Calculated properties

1. (101) La<sub>6</sub>Sn<sub>3</sub>O<sub>2</sub> surface (I4/mmm), slab thickness = 9.5 Å: DFT-HSE06 work function 2.02 eV
2. (10-10) ScAuIn surface (P6<sub>3</sub>/mmc), slab thickness = 4.1 Å: DFT-r2SCAN work function 3.17 eV
3. (100) LaZnNiGe<sub>2</sub> surface (I-4m2), slab thickness = 6.2 Å: vdW-DF2 work function 4.22 eV
4. SnGeSSe (Pmmn), (100) surface, 9.9 Å film: DFT-PBEsol (remark: doubtful) work function 4.22 eV
5. Mg3WN3 (Cmcm), (001) surface, 6.6 Å film: DFT-PBEsol work function 3.41 eV
6. (010) La<sub>3</sub>Pt<sub>2</sub>Ge<sub>4</sub> surface (C2/m), slab thickness = 4.3 Å: DFT-PBEsol work function 3.96 eV
7. (100) MgLaAgSi<sub>2</sub> surface (I-4m2), slab thickness = 6.4 Å: DFT-HSE06 work function 3.89 eV
8. (001) LaFeSi<sub>2</sub> surface (Cmcm), slab thickness = 10.0 Å: rVV10 work function 3.90 eV
9. (110) ZrIrPdAl surface (F-43m), slab thickness = 4.5 Å: DFT-PBEsol work function 3.96 eV
10. ZrTiSn, slab model of the (001) surface, thickness ≈ 8 Å, indices referred to the ordered cell, Pb substituted for the outermost Sn: HSE12 (remark: doubtful: this k-mesh is coarse for a metal) work function 3.51 eV
11. Ni3In (I4/mmm), (100) surface, 3.8 Å film: BEEF-vdW work function 4.66 eV
12. (101) Ca<sub>4</sub>SnP surface (P4/mmm), slab thickness = 12.3 Å: r2SCAN+SOC work function 1.99 eV
13. Ru4CuAl5, (110) film, about 9 Å thick ({310} on the underlying cubic axes), with Ir for the outermost Ru: DFT-PBEsol work function 4.55 eV
14. Sc2Fe2CSn2 (C2/m), (010) surface, 8.4 Å film: DFT-r2SCAN work function 3.83 eV
15. (100) BaGa<sub>2</sub>Ge<sub>2</sub> surface (I4/mmm), slab thickness = 8.9 Å: HSE12s work function 3.84 eV
16. (010) ZrMoGe surface (Pnma), slab thickness = 3.5 Å: DFT-r2SCAN work function 3.82 eV
17. (010) Ti<sub>2</sub>V<sub>2</sub>C<sub>3</sub> surface (C2/m), slab thickness = 7.5 Å: HISS work function 3.17 eV
18. AuInBi (P3m1), (11-20) surface, 9.4 Å film: WC work function 4.16 eV
19. (100) Pt<sub>5</sub>Au<sub>4</sub> surface (I4/mmm), slab thickness = 8.5 Å: DFT-HSE06 work function 5.23 eV
20. Ti2Pt2In, (100) film, about 7 Å thick (on the ordered crystal's own axes), with Au for the outermost Pt: HSEsol work function 4.56 eV
21. (100) Mn<sub>2</sub>FeCo surface (I4/mmm), slab thickness = 6.9 Å: DFT-HSE06 (remark: doubtful) work function 3.77 eV
22. VW3 (Fm-3m), (110) surface, 8.8 Å film: DFT-PBEsol work function 4.86 eV
23. (11-20) PdPtGe surface (P3m1), slab thickness = 8.1 Å: DFT-PBEsol work function 4.92 eV
24. (100) Au<sub>6</sub>AgIn<sub>2</sub> surface (P4<sub>2</sub>/mnm), slab thickness = 4.4 Å: DFT-PBEsol work function 4.51 eV
25. Ti6Bi2P (P-62m), (10-10) surface, 18.8 Å film: AM05 work function 3.51 eV
26. (110) Pd<sub>8</sub>Au<sub>2</sub>Te surface (C2/m), slab thickness = 11.6 Å: r2SCAN+SOC work function 4.85 eV
27. (001) SrLaCo surface (Cmcm), slab thickness = 3.9 Å: DFT-HSE06 work function 2.37 eV
28. Hf5Zn (P4/mmm), (110) surface, 8.9 Å film: r2SCAN+D3(BJ) work function 4.11 eV
29. NbCo4Al5 (P4/mmm), (110) surface, 8.0 Å film: DFT-HSE06 work function 4.54 eV
30. Zr<sub>2</sub>PtSi<sub>2</sub>Ge, slab model of the (100) surface, thickness t ≈ 8 Å (ordered-cell indices): HSE12 (remark: doubtful: this k-mesh is coarse for a metal) work function 4.13 eV
31. YZr<sub>2</sub>Ga, slab model of the (110) surface, thickness ≈ 8 Å, indices referred to the ordered cell, Ta substituted for the outermost Zr: DFT-PBEsol work function 3.47 eV
32. Ta<sub>3</sub>Mo, slab model of the (001) surface, approx. thickness: 11 Å, orientation: {332} (parent cubic basis), substitution: W for outermost Ta: DFT-PBEsol work function 4.34 eV